SnTeS4 [P2/m] by derived from the RPA on formation and cohesion (on r²SCAN's orbitals) -> formation energy per S atom by the RPA -0.27 eV
SnS₃ [P2₁/m] by derived from the RPA on formation and cohesion (on r²SCAN's orbitals) -> formation energy per S atom by the RPA -0.48 eV